## monoclinic HgAu₄Ge₂S₇ [Cc], (100) surface
r²SCAN results
surface energy γ: 0.13 J m-2

## Ca8In3 [P-1]
r²SCAN results
elongation of the equilibrium morphology: 1.02
flatness of the crystal's equilibrium form: 1.066
fraction of the Wulff shape covered by the predominant {hkl} family: 19 %
Wulff-averaged surface energy: 0.62 J m-2
ΔEf (5 nm particle): -0.257 eV per atom
sphericity of the equilibrium crystal shape: 0.93

## orthorhombic Na₂Ga₂GeS₆ [Fdd2]
HSE results
calculated band gap Eg: 3.85 eV
experiment: band gap = 3.29 eV (orthorhombic)

## Cs4Ca3Cl10 [I4/mmm]
HSE results
calculated minimum direct band gap: 6.82 eV
calculated band gap including spin-orbit coupling: 6.63 eV

## NiTiTeO6 [P-31c], (11-20) surface, on: anion
r²SCAN+U results
adsorption energy of atomic hydrogen on a surface anion: -1.48 eV

## tetragonal Zn₅Al₂S₈ [I4̄m2], element: S
r²SCAN results
average S 2p3/2 screening shift: 0.91 eV

## rhombohedral InGeSe [R3̄m]
HSE06+D3 results
calculated minimum direct band gap: 0.79 eV
calculated band gap including spin-orbit coupling: 0.76 eV
ρ: 5.61 g/cm3
energy above the lowest-energy combination of other phases: 13 meV atom⁻¹

## InSb7(PO4)8 [Cm]
an optimally tuned hybrid (PBE-based) results
tuned percentage of short-range HF exchange: 30.8 %
⟨r²⟩ − ⟨r⟩² of the Wannier function used for tuning: 0.96 Å²

## Zn2Si2AsP3 [C2]
DD-RSH-CAM with spin-orbit coupling results
calculated band gap Eg: 1.92 eV

## trigonal Ca₃Te₂Se [P3̄m1]
r²SCAN+rVV10 results
net magnetic moment μ: 0.00 μB/atom

## monoclinic Sr₂Rh₂Sb [C2/c]
r²SCAN+rVV10 results
net magnetic moment μ: 0.00 μB/atom

## Bi8CuAl7(BO3)16 [P1]
r²SCAN0 results
remark: the magnetic order is undecided
net magnetic moment μ: 0.03 μB/atom

## tetragonal ThCo₂Ge₂ [I4/mmm]
r²SCAN results
mean energy for a set of vacant lattice sites: 1.78 eV

## triclinic Sc₂Te₅O₁₃ [P1̄]
G0W0 with the Bethe-Salpeter equation (from r²SCAN) results
lowest zero-momentum exciton energy EX (G0W0/BSE): 4.27 eV
calculated exciton binding energy Eb accounted for in the optical band gap: 0.61 eV

## trigonal Fe₂Co₃Ge [P3̄m1], (011̄2) surface
r²SCAN results
surface energy γ: 2.19 J m-2

## cubic Ni₂₁Sb₂P₆ [Fm3̄m], (111) surface, spin-restricted
r²SCAN results
surface energy γ: 1.31 J m-2